Calculations on tetragonal Pb$_2$OF$_2$ [P4$_2$/nmc] (in the Sn$_2$OF$_2$ lattice) with r²SCAN yield a direction-averaged hole mass m$_h$ (harmonic mean) of 1.791 m0. With r²SCAN, we obtain for monoclinic Al$_2$Si$_2$O$_7$ [P2$_1$/m] a formation energy per atom of -3.05 eV atom⁻¹. When Al2Si2O7 (metakaolinite) is measured, the formation enthalpy is -3341 kJ/mol (298 K). Calculations on CaFeAs2O6 [R3] with OFR2 (remark: doubtful) yield an electron effective mass of 1.74 m0. Calculations on monoclinic PbSn$_4$HgSe$_6$ [P2/m] (+3% (010) biaxial strain) with HSE yield an electronic density of states near the Fermi level (within about 0.4 eV) of 0.112 states/eV per atom.